Calculated properties

crystal  symmetry  functional  ρ [g/cm3]  decomposition energy (negative if stable) [meV per atom]  atomisation energy per atom [eV per atom]
ReVO6  C2, No. 5  r2SCAN+rVV10  4.20  79  5.69